Calculated properties

orthorhombic titanium disilicide (#70), indium-for-titanium substitution (In_Ti) by PBEsol on r²SCAN geometries (remark: not checked against measurements) => solution energy of In relative to bulk In and bulk Ti 4.29 eV